Computed values

compound  symmetry  functional  compression modulus [GPa]
Cu2HgSiS4  Pmn21  DFT-r2SCAN  79